Pt3Cu2 (space group P-3m1) by SevenNet-l3i5 (machine-learned potential) -> C44 54.62 GPa, VRH Poisson's ratio 0.350, longitudinal wave velocity of the polycrystalline aggregate 4.093 km/s, transverse sound velocity vt of the polycrystalline aggregate 1.967 km/s, Debye characteristic temperature from elastic data 270.9 K
PbZrCdO5 (space group P-1) by SevenNet-0 (machine-learned potential) -> wavenumber of the lowest-lying optical phonon at the Brillouin zone centre (negative if imaginary) 56.65 cm⁻¹
VWS2Se2 (space group P-6m2) by r2SCAN+D3(BJ) -> a 3.233 Å, length of lattice vector c 12.62 Å, ρ 6.642 g/cm³, mean distance to the closest neighbouring atom 2.441 Å
Cu2PdFe (space group P4mm) by HSE06 -> net spin moment 0.88 μB per atom
PdK2O2 (space group Cmc21) by MS-B86bl -> computed minimum direct energy gap 1.888 eV
H4SnP2F2 (space group C2/m) by HSE06+D3(BJ) -> volume 14.1 A^3/atom
Al3Co2 (space group P-3m1) by HISS -> wavenumber of the lowest-lying optical phonon at the Brillouin zone centre (negative if imaginary) 223.7 cm⁻¹
SnHgAu2S3Te (space group Cm) by PET-MAD-S 1.6 (machine-learned potential) -> B0 25 GPa